First-principles data

a 5-atom W cluster on bare TiN(100), lowest form found, unreacted with the surface
functional: PBEsol
remark: the same calculation in r2SCAN+rVV10 missed its lab check
binding energy per atom against isolated adatoms (positive if bound): 2.68 eV
energy to detach one atom as an isolated adatom: 3.13 eV
energy per atom relative to the bulk metal: 2.42 eV
binding energy per atom against free atoms (positive if bound): 6.72 eV
energy to split into adsorbed clusters of 3 and 2 atoms: 4.50 eV

H-terminated Si(111) with one H per top-layer Si atom, etch step (*Si)SiCl3 + H(g) → *Si• + SiHCl3(g) (H• breaking the last Si-Si back bond), in-plane supercell area: 1.15 nm2
functional: rev-vdW-DF2//r2SCAN+rVV10
remark: r2SCAN+rVV10 missed its lab check on barriers; no saddle was found; semilocal DFT tends to lower or remove radicals' barriers
overall barrier (largest rise from any state to a later one, desorption included): 0.31 eV

gaseous WCl5(NCO)
functional: PBE0-D3(BJ)
dipole moment: 0.61 D
HOMO energy: -9.04 eV
calculated HOMO-LUMO gap: 4.01 eV
zero-point energy: 53.8 kJ/mol
standard entropy at 298 K: 461 J/(mol K)
harmonic wavenumber of the strongest infrared band: 2338 cm-1

FSG dielectric (SiOF) with [F] = 7 at.% (Si₃₆F₈O₆₈), reaction Si-O + H2 → Si-H + H-O of one molecule with one Si-O bond, averaged over 3 representative bonds
functional: r2SCAN+rVV10
remark: this method missed its lab check on reaction energies; the glass is a bond-switching model
reaction energy (from the free gas and the empty glass, negative if favourable): 1.21 eV

gas-phase dissociative electron attachment e⁻ + PhNO2 → C6H4NO2⁻ (SMILES O=[N+]([O-])c1[c]cccc1) + H, parent molecule: nitrobenzene
functional: r2SCAN-D4//ωB97X-D3(BJ)
remark: not checked against measurements
thermochemical threshold energy at 0 K: 2.86 eV

amorphous SiO₂ with 4.1 OH/nm², reaction OH* + PhCOOH → C7H5O2* + H2O (PhCOOH = benzoic acid), in-plane cell area 1.45 nm², pressure of the gas 10 Pa
functional: transition-state theory on rev-vdW-DF2//r2SCAN+rVV10
remark: not checked against measurements; one patch of a glass that a learned potential made; the slab has a lower form; with estimated vibrations
Arrhenius activation energy of desorption of the gaseous product (250 °C): 0.54 eV
log10 of the rate constant of desorption of the gaseous product in s⁻¹ (250 °C): 10.1

the reaction Ru(C2H4)Cp(CO)2* → RuCp(CO)2* + C2H4* on Ru(10-11)
functional: harmonic transition-state theory on r2SCAN+rVV10//rev-vdW-DF2
remark: the same calculation in rev-vdW-DF2 missed its lab check on barriers; a ligand is bound by another atom than usual; DFT didn't follow the whole path
log10 of the forward rate constant in s⁻¹ (200 °C): 7.5
log10 of the forward rate constant in s⁻¹ (300 °C): 8.4
log10 of the forward rate constant in s⁻¹ (400 °C): 9.0

aqueous half-reaction [Ir(OH)2(H2O)4]²⁺ + H⁺ + e⁻ ⇌ [Ir(OH)(H2O)5]²⁺
functional: r2SCAN-D4/SMD//B3LYP-D4 with no outer waters
remark: the same calculation in ωB97M-V/SMD missed its lab check; the method's mean absolute error on like measurements is 0.26 V
standard reduction potential vs SHE: 0.69 V

Ne + Hf system (two neutral atoms in free space), lowest-energy electronic solution found, classical scattering integral over the repulsive part of the pair potential, energy as ECM
functional: scalar-relativistic LDA
remark: not checked against measurements
momentum-transfer cross section (at 100 eV): 3.21 Å²
momentum-transfer cross section (at 300 eV): 1.92 Å²
momentum-transfer cross section (at 1000 eV): 1.01 Å²
momentum-transfer cross section (at 3000 eV): 0.503 Å²

amorphous InGaZnO₄ (a-InGaZnO₄), O atom (bonded to 2 In and 1 Ga; 3.56 Å from the defect) at interstitial H (charge -1; as H on metal; nearest metals Ga at 1.6 Å, Ga at 2.1 Å, Zn at 3.3 Å, In at 3.3 Å and Ga at 3.3 Å)
functional: HSE06 on r2SCAN geometries
remark: such values missed their lab check; a learned potential made the glass; usually not the lowest form at this charge
quadrupole coupling C_Q of ¹⁷O: 4.65 MHz

clean Cu(111), reaction Ru(EtCp)2 → C14H17Ru* + H* (by C-H scission; Ru(EtCp)2 = bis(ethylcyclopentadienyl)ruthenium) at a full inhibitor layer of iodoethane (bound by EtI → C2H5* + I*; 2.7 per nm²), less one molecule per cell,, 1.48 nm² periodic slab model
functional: r2SCAN+rVV10
remark: not checked against measurements; an unconfirmed saddle
transition-state energy (relative to the separated reactants): -0.02 eV
activation barrier (from the adsorbed state): 1.10 eV
shift of the transition-state energy by the inhibitor (inhibited less uninhibited surface, each at its best site): 0.02 eV

unsupported 6-cation-layer ZrO₂ (001) slab cleaved from the centrosymmetric orthorhombic Pbcn phase, indexed with a = 5.0 Å, b = 5.6 Å, c = 5.2 Å, coverage of 1 H₂O per 28 Å² on each surface
functional: HSE06 on r2SCAN+rVV10 geometries
remark: not checked against measurements; the Pbcn crystal isn't quite a minimum; it may have no barrier to the lower form; sensitive to the arrangement of H; only metastable; the k-mesh can miss a band edge
electron affinity (from the bulk band edge, mean of both faces): 1.29 eV

amorphous In-Ga-Zn-O (In:Ga:Zn = 1:4:1), Zn atom (bonded to 5 O; 3.76 Å from the defect) at interstitial H (charge +1; as a hydroxyl; nearest metals Ga at 2.5 Å, In at 2.7 Å, Ga at 2.8 Å, In at 3.1 Å and Ga at 3.2 Å)
functional: HSE06 on r2SCAN geometries
remark: such values missed their lab check; a learned potential made the glass; the sign means little, as η is near 1
quadrupole coupling C_Q of ⁶⁷Zn: -26.6 MHz

MoP (space group P-6m2), cleavage on the (0001) plane, WC-type structure, with a stepped cut in a cell of 3.24 × 5.60 Å
functional: PBEsol on rescaled r2SCAN geometries
remark: not checked against measurements
relaxed work of separation (both faces together, for the lowest structure found in r2SCAN): 5.51 J/m²

N,N'-dimethylacetamidinate (Me-amd) dissociation Al(Me-amd)Cl₂* → AlCl₂* + Me-amd* on Al/Rh-terminated RhAl(110), Me-amd: N,N'-dimethylacetamidinate
functional: r2SCAN+rVV10//rev-vdW-DF2
remark: the same calculation in rev-vdW-DF2 missed its lab check; the top lies below the separated reactants or products
activation barrier from the adsorbed reactant: 0.24 eV
energy of the transition state relative to the gas-phase reactant: -1.83 eV

anatase TiO₂ co-doped with 1 Sr substituting for Ti and 2 interstitial H per 8 formula units, lowest-energy config. found, stress σ = 0, s.g. P2, ideal anatase axes a ≤ b
functional: r2SCAN+rVV10
remark: not checked against measurements
lattice constant a: 3.755 Å
lattice constant b: 3.755 Å
lattice constant c: 10.644 Å
volume per formula unit: 37.51 Å³
largest deviation of a cell angle from 90°: 1.0 degrees

interstitial H in amorphous In-Ga oxide (In:Ga = 1:5), mean over sites
functional: HISS
remark: a learned potential made the glass; not checked against measurements; in r2SCAN it would probably ionise first at some sites
lowest single-hop barrier (charge -1, H moves among the metals): 0.87 eV

Al in place of one Si atom 5.1 Å below the Si-terminated C49-TiSi2(021) surface, axes a < c < b
functional: BEEF-vdW on rescaled rev-vdW-DF2 geometries
remark: the same calculation in rev-vdW-DF2 missed its lab check on pure metals; the real surface would probably be partly covered by its own adatoms
substitution energy (Al taken from solid Al, Si returned to solid Si): 0.14 eV

amorphous gallium zinc oxide with an atomic Ga:Zn ratio of 2:1, O atom (bonded to 2 Ga and 2 Zn at 1.90 to 2.12 Å), quenched structure 1, no defects
functional: LAK on r2SCAN geometries
remark: such values missed their lab check; a learned potential made the glass
quadrupole coupling C_Q of ¹⁷O: -2.12 MHz

bridged organosilica glass (SiCOH) with 25% CH₂ and 75% O bridges (simulated as Si₃₂C₁₆O₄₈H₃₂), reaction Si-C + H2O → Si-OH + H-C of one molecule with one Si-C bond, transition state of attack on Si bonded to 3 O and 1 C, at one 1.86 Å bond chosen for a low-energy TS, the leaving C linked to 2 H and 2 Si with angles of 110°, 110° and 112° to that bond
functional: r2SCAN+rVV10
remark: the glass is a bond-switching model
imaginary wavenumber with the rest of the glass held still: 1096 cm-1
distance from the attacked Si to the leaving C: 2.28 Å
distance from the attacked Si to the molecule's O: 1.78 Å
distance from the molecule's O to the transferred H: 1.13 Å
distance from the leaving C to the transferred H: 1.47 Å

Si3N4, recoiling N atom, β-Si3N4 structure, off the threefold axes, bonded to 3 Si, 182-atom cell at 0 K, kicked along [0.1 -0.05 -0.05 1], 38° from pointing at a bonded neighbour, on a line that passes 1.1 Å from the Si atom 1.4 Å ahead
functional: r2SCAN molecular dynamics
remark: not checked against measurements
threshold displacement energy (for any lasting damage): 19.7 eV
threshold displacement energy (for a Frenkel pair, not necessarily of the struck atom): 19.7 eV

Si on the Al site at the Σ3 (111)[11̄0] symmetric tilt grain boundary of CsCl-type NiAl, 1.76 at/nm² of solute
functional: PBEsol + Landauer transport
remark: the same calculation in r2SCAN missed its lab check on pure metals' clean boundaries; may not be converged
specific resistance added to the clean boundary's: 0.030 fΩ m²
specific resistance: 0.710 fΩ m²
mean electron reflection probability: 43.5 %
Landauer conductance per area: 0.6127 ×10¹⁵ S/m²

TiAl3 (space group I4/mmm), Zn on Al's site, the lowest of the inequivalent sites, rich limits set by the pure elements or spontaneous vacancies, ignoring other compounds
functional: optB86b-vdW on r2SCAN geometries
remark: not checked against measurements
solution energy (Ti-rich, Zn from bulk Zn): -0.04 eV
solution energy (Al-rich, Zn from bulk Zn): 0.49 eV

CuAl (space group C2/m), random substitution of copper by aluminum, Cu-site fraction 12%, overall site fraction 6.0/100, no phonons, direction-averaged
functional: LDA + Kubo-Greenwood on PBEsol geometries
remark: not checked against measurements; the extrapolation to zero broadening is over 20% unsure
residual resistivity: 17.2 μΩ cm
residual resistivity per defect concentration: 2.9 μΩ cm per % of sites

trimethylaluminum (TMA) adsorbed on clean GaN(101̄0), molecular adsorption, coverage 1.01 nm⁻²
functional: r2SCAN+rVV10
remark: not checked against measurements; partly dissociated, with a bond stretched by over 18%; at best metastable, as a reacted form is lower in r2SCAN+rVV10
adsorption energy (against half a free Al2Me6 molecule): -1.89 eV

gas-phase CH₃CH₂I activation by W(CO)₅ through oxidative addition to yield W(C₂H₅)I(CO)₅
functional: PBE0-D3(BJ)//ωB97X-D3(BJ)
remark: the same calculation in ωB97M-V missed its lab check on transition metals' reaction enthalpies
reaction enthalpy at 298 K: -66.1 kJ/mol

the gas-phase reaction BH2(OH) → BH2 + OH
functional: a collision-limit estimate on PBE0-D3(BJ)
remark: not checked against measurements
log10 of an upper bound on the high-pressure rate constant in s⁻¹ (200 °C): -50.6
log10 of an upper bound on the high-pressure rate constant in s⁻¹ (300 °C): -38.6
log10 of an upper bound on the high-pressure rate constant in s⁻¹ (400 °C): -30.2

interstitial Co in amorphous SiOCN containing 11% H, q = -1, ensemble mean over amorphous models, lowest-energy site in each
functional: r2SCAN
remark: the glass is a bond-switching model
Bader charge of Co: 0.23 e
net spin moment: 1.3 μB

junction of two bcc Mo(001) electrodes separated by O at 3.4 atoms per nm², bottom layer named first, in-plane close-packed directions parallel
functional: PBEsol
remark: the same calculation in r2SCAN missed its lab check; an idealized interface
work of separation (at the weakest cut): 5.49 J/m²

H2O adsorbed on AlN(0001), with three F for every four top Al atoms, coverage 1.00 per nm², intact
functional: HSE06-D3//r2SCAN+rVV10
remark: not checked against measurements; the slab has an unscreened polarization field; a bond of the surface opens
adsorption energy (negative if bound): -2.28 eV

gaseous Fe(CO)4(SMe2), name: tetracarbonyl(dimethyl sulfide)iron
functional: binary-encounter-Bethe (BEB) theory on Hartree-Fock orbitals with an ωB97M-V threshold
remark: not checked against measurements; its ionization threshold is unsure; Hartree-Fock's electronic state may differ from DFT's
total electron-impact ionization cross section at 8 eV: 0.0748 Å²
total electron-impact ionization cross section at 10 eV: 0.401 Å²
total electron-impact ionization cross section at 12 eV: 0.877 Å²
total electron-impact ionization cross section at 15 eV: 1.85 Å²
total electron-impact ionization cross section at 20 eV: 4.96 Å²
total electron-impact ionization cross section at 30 eV: 11.7 Å²

hydrogen transfer from SiH₂* to the Sc/Si-terminated ScSi(010) surface (c < a < b axis convention) to give SiH* and H*
functional: harmonic transition-state theory on r2SCAN+rVV10//rev-vdW-DF2
remark: the same calculation in rev-vdW-DF2 missed its lab check on barriers; the program warned about an electronic state; the barrier may be too low, as DFT didn't follow the whole path
log10 of the forward rate constant in s⁻¹ (200 °C): 11.0
log10 of the forward rate constant in s⁻¹ (300 °C): 11.4
log10 of the forward rate constant in s⁻¹ (400 °C): 11.7
log10 of the backward rate constant in s⁻¹ (300 °C, per site at unit coverages): 6.7